r2SCAN+rVV10 with HSE06 band edges run on tetragonal ordered Mg0.25Cd0.5Zn0.25Te (I-4, No. 82), vacancy on the Cd sublattice, Wyckoff position 2c at (0, 0.5, 0.25), growth conditions giving the defect its lowest formation energy (remark: further charges may be stable) finished: formation energy with Fermi level at valence band top (charge +2) = 1.72 eV, formation energy with Fermi level at valence band top (charge 0) = 2.17 eV, formation energy with Fermi level at valence band top (charge -1) = 2.38 eV, formation energy with Fermi level at valence band top (charge -2) = 3.30 eV
r2SCAN with HSE06 band edges run on tetragonal Ag2InBS4 (I-4, No. 82), F on the S site, in the growth regime where the defect forms most readily finished: formation energy with Fermi level at valence band top (charge +1) = 0.52 eV, formation energy with Fermi level at valence band top (charge 0) = 1.75 eV, formation energy with Fermi level at valence band top (charge -1) = 2.72 eV